First-principles data

r2SCAN predicts that the (001) facet of Bi2NbTi5 in P-4m2 (terminated by half a layer of Ti over Bi) has a tensile surface stress averaged over directions of 1.9 N/m.
r2SCAN+rVV10 with HSE06 band edges gives the Sb self-interstitial (Sb_i) in tetradymite-type Sb2Te2Se (remark: further charges may be stable) a transition level above valence band (+3/+2) of 0.34 eV, a transition level below conduction band (+3/+2) of 0.01 eV, a transition level above valence band (+2/+1) of 0.34 eV, a transition level below conduction band (+2/+1) of 0.00 eV, a transition level above valence band (+1/0) of 0.34 eV and a transition level below conduction band (+1/0) of 0.00 eV.
r2SCAN predicts that Re on W's site next to a vacancy of W in 2H-WS2 in P63/mmc (remark: Re_W–v_W(-3) may not be converged) has a transition level above valence band (-2/-3) of 1.21 eV.
r2SCAN gives the (10-10) facet of β-tungsten disilicide (terminated by W over 2 Si) a work function of 4.35 eV. Experiment gives WSi2 (I4/mmm) a work function of 4.7 eV (300 K).
r2SCAN predicts that the (103) surface of Ba2SmCu3O6 in P4/mmm (ending in O over O and O) has a work function of 4.13 eV.
HSE06 predicts that diffusion of Zn-site In via Zn vacancies in wurtzite zinc(II) oxide in P63mc (-1 charge state) has a migration barrier (within the (0 0 1) plane) of 1.22 eV and a top of the highest hop in which the guest moves of 0.75 eV.
r2SCAN predicts that the (100) facet of monoclinic gadolinium oxyorthosilicate (terminated by O over Gd, O and SiO) has a surface energy of 0.85 J/m².
r2SCAN gives B/Zn site exchange in B3 O9 Rb1 Zn4 in No. 13 (charge: 0) an energy to exchange two nearby atoms of 2.04 eV.